Al7 Cu2 Pt5 [Cmmm] was studied in DFT-PBEsol, where its theoretical density equals 11.02 g/cm^3, its avg. NN distance rNN equals 2.613 angstrom, its a-axis lattice constant equals 4.096 angstrom, its length of lattice vector b equals 28.72 angstrom, its c-axis length equals 3.307 angstrom and its mean distance between the platinum site and the 8 closest atoms equals 2.640 angstrom. Within DFT-PBEsol, Cl3 Co1 I1 Mn1 [P1] (remark: not the ground state) is found to have a theoretical density of 3.233 g/cm^3, an avg. NN distance rNN of 2.302 angstrom, an a-axis lattice constant of 5.759 angstrom, a length of lattice vector b of 5.982 angstrom, a c-axis length of 6.471 angstrom and a mean distance between the manganese site and the 4 closest atoms of 2.431 angstrom. Within DFT (r2SCAN), Ir1 Ti8 [I4/mmm] is found to have a theoretical density of 6.430 g/cm^3, an avg. NN distance rNN of 2.727 angstrom, an a-axis lattice constant of 9.848 angstrom, a c-axis length of 3.063 angstrom and a mean distance between the titanium site and the 8 closest atoms of 2.792 angstrom. Within DFT (r2SCAN), Al1 As1 In2 N2 [P3m1] ((0001) biaxial strain, ε = -1%) is found to have a lattice strain Δd/d0 of the (0001) planes of 0.788 %. Within DFT-PBEsol, Mo8 Nb1 [I4/mmm] ((001) biaxial strain, ε = -1%) is found to have a mean atomic volume of 15.3 A^3/atom. Within MACE-MPA-0 (machine-learned potential), Sr3NiO4 [R-3c] is found to have an arithmetic mean of the Voigt and Reuss shear moduli of 43.31 GPa, an isotropic Young's modulus in the Voigt–Reuss–Hill (VRH) scheme of 110.9 GPa, a single-crystal elastic constant C11 of 151.2 GPa, a single-crystal elastic constant C12 of 60.69 GPa, a single-crystal elastic constant C13 of 50.63 GPa and a single-crystal elastic constant C33 of 134.8 GPa. Within r2SCAN+D4, As2 Bi1 Li12 P1 [Imm2] (uniaxial [010] strain of -1.2%) is found to have a CBM effective mass of 0.30 m0. Within SCAN, Mo1 O8 V2 [Cmm2] is found to have a formation energy per atom of -2.32 eV atom⁻¹. Within DFT (r2SCAN), CuS₂C₂O₆H₆ [P1̄] is found to have a net magnetic moment μ of 0.06 Bohr magnetons per atom. C1 Mo2 N3 Zr2 [Imm2] (uniaxial [010] strain of +0.5%) was studied in PBEsol+DMFT, where its maximum PM-phase persistent d-shell moment equals 0.199 μB, its largest unscreened (instantaneous) d-shell local moment equals 1.719 μB and its quasiparticle mass enhancement 1/Z equals 1.177. Se1 Si2 Sn4 Te1 [P6̄m2] was studied in DFT-PBEsol, where its DOS within ~0.2 eV of EF equals 0.418 states/eV per atom. Within hybrid DFT (HSE06), Ag1 Br1 Pb1 S1 [P4/nmm] is found to have a DOS within ~0.2 eV of EF of 0.107 states/eV per atom. Within DFT-PBEsol, Cu3 Pt1 Ti4 [Pmm2] is found to have a formation energy per atom of -0.33 eV atom⁻¹. Within PET-OMAD-S (machine-learned potential), Ca5Ag4Al [P4/mmm] is found to have a formation energy per atom of -0.27 eV atom⁻¹. Within hybrid DFT (HSE06), Cu2 Hg1 S4 Ti1 [I4̄2m] (uniaxial [100] strain of +0.75%) is found to have a computed Eg^dir of 1.479 eV, a mh* (harmonic average over directions) of 0.713 m0, an energy relative to the unstrained structure of 0.079 meV atom⁻¹ and a longitudinal stress in uniaxial tension (+) or compression (−) of 0.292 GPa. Within hybrid DFT (HSE06), Cl4 H2 Pb2 [P2₁/c] is found to have a CBM effective mass of 0.71 m0. Within DFT (r2SCAN), As1 Ba1 Bi1 Mg2 [Cm] (Cm ordering, 61% unlike pairs) (remark: doubtful) is found to have a CBM effective mass of 0.36 m0. Within DFT (LDA), Ge1 S8 Sc4 Sn1 [R3m] is found to have a CBM effective mass of 0.86 m0. Within DFT (r2SCAN), Al4 Co2 Ni3 Pt3 [Pm] (at 10 GPa) is found to have a mean atomic volume of 12.2 A^3/atom. Within rVV10, C₁₀H₈As₃O₆Ta [C2] (remark: doubtful) is found to have a mh* (harmonic average over directions) of 5.938 m0. Within rMS-RPBEl, B3 Re1 U1 [P6₃/mmc] (uniaxial [112̄0] strain of +2.4%) is found to have a DOS within ~0.2 eV of EF of 0.725 states/eV per atom, an energy relative to the unstrained structure of 10.32 meV atom⁻¹ and a longitudinal stress in uniaxial tension (+) or compression (−) of 12.01 GPa. Bi1 Cl1 Se1 [P2₁/m] was studied in HSE06+D3, where its mean atomic volume equals 30.7 A^3/atom. Within DFT-PBEsol, Ce2 Co2 Ge1 H2 Ti1 [P4mm] is found to have a net magnetic moment μ of 0.06 Bohr magnetons per atom. Within DFT-PBEsol, Ge3 Si4 Sn1 [Pmm2] ((010) biaxial strain, ε = +1.5%) is found to have a computed Eg^dir of 0.304 eV.